First-principles data

formula & space group & case & theory & remark & result \\
\hline
PtCu2Al4 & C2/m & lattice parameters set to CoCu2Al4 values & DFT (LDA) & - & DOS near EF (about ±0.2 eV) 0.363 states/eV per atom \\
ZrZn2 & Fd-3m & lattice parameters set to ZrCo2 values & DFT (r2SCAN) & - & DOS near EF (about ±0.2 eV) 0.980 states/eV per atom \\
InTi2C & R-3m & - & MS0 & - & DOS near EF (about ±0.2 eV) 0.313 states/eV per atom; ⟨vF⟩ 4.672 10⁵ m/s \\
NbTa & Cmmm & lattice parameters set to NbMo values & DFT-PBEsol & - & DOS near EF (about ±0.2 eV) 1.288 states/eV per atom; ⟨vF⟩ 5.810 10⁵ m/s \\
Sc3CuO & Cmcm & P = 6 GPa & DFT-PBEsol & - & DOS near EF (about ±0.2 eV) 0.843 states/eV per atom \\
Au5Al & P4/mmm & - & MS-B86bl & - & DOS near EF (about ±0.2 eV) 0.275 states/eV per atom \\
Ni2CuSn & P4/mmm & - & DFT-PBEsol & - & DOS near EF (about ±0.2 eV) 0.553 states/eV per atom; ⟨vF⟩ 4.606 10⁵ m/s; total energy with respect to the Fm-3m structure 20.64 meV/atom \\
CuZnAs & P63mc & - & DFT (r2SCAN) & - & DOS near EF (about ±0.2 eV) 0.050 states/eV per atom; modulus of rigidity (Hill average) 30.00 GPa; polycrystalline Young's modulus (Hill) 80.07 GPa; c11 158.4 GPa; c12 88.82 GPa; c13 40.28 GPa \\
ReAu3Cu & C2/c & (100) biaxial strain, ε = -3% & hybrid DFT (HSE06) & doubtful: the cells may differ in a second way, such as a distortion that only some of them made, so their differences needn't come from the stated change & DOS near EF (about ±0.2 eV) 0.265 states/eV per atom; degree of spin polarisation around EF 24.60 %; largest on-site spin moment 2.276 Bohr magnetons; strain energy Es 14.66 meV/atom; average in-plane stress (σxx + σyy)/2 (tensile > 0) -6.099 GPa \\
CsCl-type NiMn & - & +1% uniaxial strain parallel to [001] & WC & - & DOS near EF (about ±0.2 eV) 0.800 states/eV per atom; ⟨vF⟩ 3.220 10⁵ m/s; degree of spin polarisation around EF -62.41 %; largest on-site spin moment 3.327 Bohr magnetons \\
Pd7Hg & Fm-3m & - & WC & doubtful & DOS near EF (about ±0.2 eV) 1.619 states/eV per atom \\
V3FeN & Cmcm & - & r2SCAN+rVV10 & - & DOS near EF (about ±0.2 eV) 0.932 states/eV per atom \\
Sr4AuHg3 & Pmm2 & - & hybrid DFT (HSE06) & - & DOS near EF (about ±0.2 eV) 0.637 states/eV per atom \\
LaIn3 & Pm-3m & - & DFT (r2SCAN) & doubtful & DOS near EF (about ±0.2 eV) 0.582 states/eV per atom; ⟨vF⟩ 4.807 10⁵ m/s \\
Mg2NiGaO6 & R3 & - & GAM & - & DOS near EF (about ±0.2 eV) 0.546 states/eV per atom; degree of spin polarisation around EF -87.13 %; largest on-site spin moment 0.200 Bohr magnetons \\
Au2Ge3 & P63/mmc & - & DFT-PBEsol & - & DOS near EF (about ±0.2 eV) 0.432 states/eV per atom \\